DFT results

* Nb8AgPd3 (C2/m): PBEsol bulk modulus 194 GPa
* MnNb (Pm-3m): r2SCAN bulk modulus 233 GPa
* Zn4TaNbN6 (Cm): PET-OMat-S (machine-learned potential) bulk modulus 135 GPa